Calculated properties

Compound  System  Method  Remark  G_rel of the reactant complex (RC) at 25 °C, with the infinitely separated reactants set to zero [kJ/mol]  Gibbs energy of the activated complex for zirconium–nitrogen bond rupture minus that of the isolated reactants at 25 °C [kJ/mol]  Relative Gibbs energy of the post-reaction complex (25 °C, separated reactants as zero) [kJ/mol]
rupture of the Zr–N bond of Zr(OH)₃-NH₂ (a molecular model of the oxidised surface of zirconium nitride) by the OH⁻ anion in water  microsolvated by 3 additional H2O, c(etchant) = 1 mol/L, bond hydrolysis  r²SCAN-D4/SMD//B3LYP-D4  this method missed its lab check; includes the metal's uptake of water; the metal may hold too few waters  -117.3  -81.4  -108.7